First-principles data

the reaction NH3* → NH2* + H* on Ir(111) precovered with 7.8 Cl per nm², 1.03 nm² cell; harmonic transition-state theory on optB88-vdW//rev-vdW-DF2 (remark: the same calculation in rev-vdW-DF2 missed its lab check on clean surfaces' barriers; the layer rearranges into a higher form than its reference, and a lower one may exist; the search may have missed a lower arrangement of the layer); decadic logarithm of the forward rate coefficient in s⁻¹ at 200 °C -6.2; decadic logarithm of the forward rate coefficient in s⁻¹ at 300 °C -2.7; decadic logarithm of the forward rate coefficient in s⁻¹ at 400 °C -0.3; log10 of the reverse reaction rate per site in s⁻¹ at unit coverages and 300 °C 9.3; log10 γ (reaction probability per gas-phase collision with the surface, no blocking by the layer, 300 °C) -6.4